crystal & space group & system & method & remark & result \\
\hline
PtZrS3Te & No. 156 & - & vdW-DF2 & - & volume per atom 26 Å^3/atom \\
SnTiZrSe6 & No. 156 & +0.5% [0001] uniaxial strain & rVV10 & - & volume per atom 25 Å^3/atom \\
AlInTiHf & No. 99 & - & PBEsol+DMFT & - & largest long-lived d-shell local moment in the paramagnetic state 0.366 Bohr magnetons; largest equal-time local magnetic moment of any d shell 1.673 Bohr magnetons; QP mass enhancement 1.230 \\
PdNiBa2O6 & No. 156 & - & PBEsol & - & volume per atom 14 Å^3/atom \\
hR24-WB3 & R-3m & - & HSE06 & without LO-TO splitting & highest-frequency Γ mode without LO–TO splitting 1000 cm^-1 \\
V2TiTaN4 & No. 25 & - & PBEsol & - & bulk modulus K 330 GPa \\
Al3Ga2As2Sb3 & No. 160 & pressurized to 1.5 GPa & optB88-vdW & - & volume per atom 27 Å^3/atom \\
AlInF4 & C2/c & - & PBEsol & - & direction-averaged optical dielectric constant 3.404; long-wavelength refractive index n_∞ averaged over polarisation directions 1.845 \\
Mg2GeSiAs4 & No. 82 & - & DD-r2SCANH & - & calculated minimum direct energy gap 2.089 eV \\
LaAuGa6 & P4/mmm & at 10 GPa & HSE12s & without LO-TO splitting & highest-frequency Γ mode without LO–TO splitting 296 cm^-1 \\
Hf2SbS & No. 160 & - & HSE12s+SOC & - & volume per atom 20 Å^3/atom \\
Na2KCsTe2 & No. 164 & - & r2SCAN & - & static ε_r 8 \\
In2AlGaSSe3 & Cm & - & r2SCAN+D3(BJ) & - & ΔE_f -0.7 eV per atom \\
Ga5NPAs3 & No. 8 & - & r2SCAN & - & mean nearest-neighbor distance d_NN(Ga) 2.158 Å \\
CuSbSe & No. 62 & - & r2SCAN & - & volume per atom 25 Å^3/atom \\
Nb2Ge & No. 189 & - & LDA & doubtful: it includes the strain energy of another functional's geometry & ΔE_f -0.4 eV per atom \\
Ga4Ir3Ru & No. 229 & - & r2SCAN+rVV10 & - & calculated bandgap 0.0 eV \\
Ge2SnS2Se & P3m1 & - & r2SCAN & doubtful: it relaxed to a cell whose proportions differ from the given one's by over 8% & volume per atom 24 Å^3/atom \\
Fe7Mn & No. 225 & constrained to the MnNi7 lattice & SevenNet-l3i5 (machine-learned potential) & - & lowest ω_opt(Γ) (< 0 if imaginary) -91.14 cm^-1 \\
CaMg5Bi4 & P-3m1 & - & PBEsol & - & volume per atom 28 Å^3/atom \\
W3MoSe8 & P-6m2 & -1.2% biaxial strain in the (0001) plane & LDA & - & calculated bandgap 0.9 eV \\
NaMgP & R-3m & - & r2SCANh & - & calculated minimum direct energy gap 2.697 eV \\
Sn4Re & No. 69 & constrained to the MnSn4 lattice & optB86b-vdW & - & density of states within about 0.4 eV of the Fermi energy 0.491 states/eV per atom \\
InZn2Hf3 & No. 123 & - & WC & doubtful: it includes the strain energy of another functional's geometry & ΔE_f -0.2 eV per atom \\
MgAs2 & No. 98 & - & PET-MAD-S 1.6 (machine-learned potential) & - & Hill shear modulus 19.00 GPa; aggregate Young's modulus Y (VRH) 48.83 GPa; elastic tensor component C11 49.42 GPa; elastic tensor component C12 34.83 GPa; elastic tensor component C13 24.62 GPa; elastic tensor component C33 74.73 GPa \\
SnSr4S5 & No. 166 & - & HSE06 & - & calculated bandgap 2.4 eV \\
La2CuGeAl6 & No. 99 & - & r2SCAN & - & ΔE_f -0.5 eV per atom \\
Rh2FeTa & No. 123 & constrained to the TaRuRh2 lattice & HSE06 & - & calculated bandgap 0.0 eV \\
SnPd5 & No. 12 & (010) in-plane biaxial strain of -1.5% & r2SCAN & - & distance from palladium to the furthest atom in its first coordination sphere 2.855 Å; lattice strain Δd/d_0 of the (010) planes 2.091 % \\
Ge3Sb2S6 & No. 160 & - & HSE06 & doubtful: it includes the strain energy of another functional's geometry & ΔE_f -0.1 eV per atom \\
Al2Zr3Sc & No. 115 & constrained to the ScZr3Sn2 lattice & r2SCAN & - & density of states within about 0.2 eV of the Fermi energy 0.766 states/eV per atom; ħω_p (directional average) 2.748 eV; free-carrier plasma energy in the ab plane 3.011 eV; ħω_p,c 2.124 eV; ρ_0λ averaged over transport directions 21.15 10⁻¹⁶ Ω m²; ρλ perpendicular to the c-axis 17.77 10⁻¹⁶ Ω m² \\
VMgO3 & No. 63 & -3% uniaxial deformation along [001], cell otherwise fixed & HSE06+BSE & - & binding energy E_b of the lowest-energy direct exciton 3.320 eV; lowest dipole-allowed exciton energy 2.908 eV \\